DFT results

## non-crystalline InGaZnO₄, 24 In atoms, defect-free, melt-quenched sample 3
HSE06 on r²SCAN geometries results
remark: such values missed their lab check, which had only other elements; a learned potential made the glass
mean absolute ¹¹⁵In NQCC (C_Q) over all In nuclei: 213 MHz
mean absolute value of C_Q (e²qQ/h) for ¹¹⁵In in the 12 InO5 polyhedra: 207 MHz
mean absolute value of C_Q (e²qQ/h) for ¹¹⁵In in the 12 InO6 polyhedra: 218 MHz